{"formula": "Sc₂Se₃", "sg": "#164", "case": "2D sheet, 1-layer-thick film", "xc": "SCAN+rVV10", "ionization potential [eV]": 6.7}
{"formula": "RbNa2SbO4", "sg": "I-42m", "case": "(100) surface, 5.9 Å film", "xc": "HSE12s", "ionization potential [eV]": 7.1}
{"formula": "Zn₂MgSe₃", "sg": "#119", "case": "(100) surface, thickness t = 4.0 Å", "xc": "r²SCAN+D3(BJ)", "ionization potential [eV]": 6.2}
{"formula": "tetragonal TaAgO₃", "case": "(100) surface, thickness t = 8.3 Å", "xc": "PBEsol", "ionization potential [eV]": 5.9}
{"formula": "Ag₂CaLi₂As₂", "sg": "#166", "case": "(101̄1) surface, thickness t = 7.5 Å", "xc": "HISS", "ionization potential [eV]": 3.8}
{"formula": "Sn₄Se₃S₅", "case": "2D sheet", "xc": "HSE06@PBE", "remark": "doubtful", "ionization potential [eV]": 6.8}
{"formula": "KSnFI2", "sg": "P21/m", "case": "sheet, 2 layers", "xc": "rVV10", "ionization potential [eV]": 5.7}
{"formula": "CuSr₂O₂Br", "sg": "#166", "case": "(112̄0) surface, thickness t = 8.0 Å", "xc": "HSEsol", "ionization potential [eV]": 4.5}
{"formula": "SrGe₂As₂", "sg": "#166", "case": "2D sheet, 1-layer-thick film", "xc": "r²SCAN+rVV10", "ionization potential [eV]": 4.6}
{"formula": "ZrHf₄S₈Te₂", "case": "neutral Zr(Hf) (5-fold site) in a sheet, 30-site supercell", "xc": "LDA", "ionization potential [eV]": 5.4}
{"formula": "ZnHgS₂", "case": "slab cut parallel to the (112̄0) plane, thickness t ≈ 8 Å (ordered-cell indices), Te substitution at the outermost S sites", "xc": "HSE06", "ionization potential [eV]": 6.0}
{"formula": "ZnCdSeTe", "sg": "#9", "case": "(010) surface, thickness t = 8.6 Å", "xc": "HSE06", "ionization potential [eV]": 6.0}
{"formula": "HfS₂Cl₂", "sg": "#12", "case": "2D sheet, 2L", "xc": "MS2", "ionization potential [eV]": 6.3}
{"formula": "Na4AgCl5", "sg": "R-3m", "case": "(11-20) surface, 4.0 Å film", "xc": "HSE06", "ionization potential [eV]": 6.5}
{"formula": "AlAs", "case": "(110) surface, thickness t = 12.1 Å", "xc": "PBEsol", "ionization potential [eV]": 5.4, "measured": "AlAs (F-43m): ionisation energy 6 eV"}
{"formula": "LaTl5S4", "sg": "C2/m", "case": "(100) surface, 16.6 Å film", "xc": "r2SCAN", "ionization potential [eV]": 4.9}